a bilayer of GaSe-type GaInS2 (S-In-Ga-S from the bottom) on ZrS2 in AbC CaaC stacking, sites lettered from the bottom, anions in capitals, strained to a common lattice
functional: DFT (LDA)
remark: not checked against measurements
energy relative to AbC AbbA stacking: 64.32 meV per unit cell
vdW gap d_vdW (atomic plane to atomic plane): 3.424 Å
ΔV (top vacuum − bottom vacuum): 530.1 mV

parallel bilayer of GaSe-type InS on SnSe2 with its upper layer shifted 5/6 of the cell's long diagonal from AbC CaaC stacking, bottom-up site labels, anion sites upper case, layers lattice-matched by strain, AbC AbbA located at 1/3
functional: r²SCAN+rVV10
remark: not checked against measurements
energy relative to AbC AbbA stacking: 50.83 meV per unit cell
vdW gap d_vdW (atomic plane to atomic plane): 3.509 Å
ΔV (top vacuum − bottom vacuum): 3.4 mV

bilayer of GaSe-type Ga2SSe (Se-Ga-Ga-S from the bottom) on PtSe2 in AbC BccB stacking, sites labeled bottom to top, uppercase for anions and lowercase for cations, strained to the same lattice parameter
functional: optB86b-vdW
remark: not checked against measurements; sensitive to the choice of valence shells
energy relative to AbC AbbA stacking: 2.25 meV per unit cell
vdW gap d_vdW (atomic plane to atomic plane): 3.152 Å